α-cristobalite SiO2(101) with 4.9 single silanols per nm², reaction O-Hf(NEtMe)3* + tBuOH → O-Hf(NEtMe)2(OtBu)* + HNEtMe (co-reactant's ligand exchange; following O-H* + Hf(NEtMe)4 → O-Hf(NEtMe)3* + HNEtMe; the grafted Hf is bonded to one O and one OH of the surface), 1.63 nm² cell by RPBE//r²SCAN+rVV10 (remark: r2SCAN+rVV10 missed its lab check on barriers; a higher saddle may lie on the way; a lower path may exist) → surface reaction barrier from the adsorbed reactant, E_act 0.72 eV, apparent activation energy (TS relative to the separated reactants) 0.66 eV, ΔE‡_rev (adsorbed products) 0.92 eV, max(Ej − Ei) over all states i and later states j of the reaction path, including the desorbed state 0.72 eV
wurtzite AlN (P63mc), Ca on Al's site, net spin 2 μB at charge +1 and 1 μB at charge 0 by DD-r²SCAN (remark: such values missed their lab check) → Franck–Condon shift dFC in charge state +1, from the geometry of charge state 0 0.82 eV, Huang–Rhys factor in charge state +1, starting from the geometry of charge state 0 14, ħω_eff, charge state q = +1, along the +1/0 configuration coordinate 49 meV, Franck–Condon shift dFC in charge state 0, from the geometry of charge state +1 0.86 eV, Huang–Rhys factor in charge state 0, starting from the geometry of charge state +1 14, ħω_eff, charge state q = 0, along the +1/0 configuration coordinate 53 meV